HSE06 predicts that Hf$_2$PdSi$_2$ in #12 has a computed band gap of 0.00 eV.
HSE06 gives ordered In$_{0.875}$Al$_{0.125}$P in #25 a computed band gap of 0.00 eV.
HSE06 gives BrCl4Cs2IPt in I4mm, tetragonal a computed band gap of 2.12 eV.
LDA gives Mo$_2$B in #162 (keeping the Mo$_2$C lattice) a computed band gap of 0.00 eV. In experiments on unstrained Mo2B (I4/mcm), the band gap is 0 eV (a metal, no gap).